First-principles data

Compound, System, Functional, Ionization energy [eV]
gamma-indium(II) selenide, "sheet, layer count 1", optB88-vdW, 6.19